Ti0.75Ir0.25O2 in Pbca, random alloy by r2SCAN -> average Ti–O nearest-neighbor distance 1.97 Å, average Ir–O nearest-neighbor distance 1.99 Å
rock-salt SrO in Fm-3m, (210) surface, ending in half a plane of SrO over SrO, from the bulk band edges by r2SCAN -> IP 3.91 eV
C₁₈H₁₂F₄MnN₂O₆ in P1̄, (1 1̄ 0) slab, outermost layer a half layer of H, subsurface H, 2 O (out of CO₂), F (out of CF), C (out of CH) and C, from the bulk band edges by HSE06 -> IP 6.19 eV
CdMo₆S₈ in R3̄, (112̄0) slab, outermost layer S, subsurface S by r2SCAN -> WF 5.34 eV
Au₃NbTe₄ in P4̄3m, niobium-site cobalt, in the growth that favours it most by r2SCAN+rVV10 with HSE06 band edges -> ΔEf(q = +3) with the Fermi energy at the VBM 3.08 eV, ΔEf(q = +2) with the Fermi energy at the VBM 2.54 eV, ΔEf(q = +1) with the Fermi energy at the VBM 2.37 eV, ΔEf(q = 0) with the Fermi energy at the VBM 2.22 eV, ΔEf(q = -1) with the Fermi energy at the VBM 2.53 eV, ΔEf(q = -2) with the Fermi energy at the VBM 3.63 eV
CuInSSe in Cc, antisite indium on the copper sublattice by r2SCAN with HSE06 band edges -> (+2/+1) level relative to the valence band maximum 0.96 eV, (+2/+1) level's depth below the conduction band minimum 0.04 eV, (+1/0) level relative to the valence band maximum 0.99 eV, (+1/0) level's depth below the conduction band minimum 0.01 eV
Cr₂GaV in Ama2, (1 0 0) slab, outermost layer Cr, subsurface VCrGa by r2SCAN -> WF 3.67 eV
Sr2Cu2O5 in Pbam, (010) surface, ending in half a plane of O over O and Cu by r2SCAN -> average surface stress (fxx + fyy)/2 (positive in tension) 0.4 N/m
Ca₃Ir₄Si₄ in I4̄3m, (1 0 0) slab, outermost layer 2 Ir, subsurface 2 Si by r2SCAN -> WF 4.94 eV
Mn0.5Fe0.5SiO3 in P21/c, random alloy by HSE06 -> calculated energy band gap 3.30 eV
ordered CdSn₀.₅Ge₀.₅P₂ in I4̄, (1 0 1) slab, outermost layer a half layer of P, subsurface Cd, P and Sn, from the bulk band edges by r2SCAN -> electron affinity 3.84 eV
tetragonal yttrium oxyfluoride, yttrium-site vanadium by r2SCAN with HSE06 band edges -> number of unpaired electrons (q = +2) 0.00, number of unpaired electrons (q = +1) 1, number of unpaired electrons (q = 0) 2, number of unpaired electrons (q = -1) 3, number of unpaired electrons (q = -2) 4, number of unpaired electrons (q = -3) 3